Simulation summary

- CdZnTeSe (#25): MACE-MPA-0+D3(BJ) (machine-learned potential) CdZnTe2–CdZnSe2 mixing energy (P-4m2 endmembers as reference) 18.56 meV atom⁻¹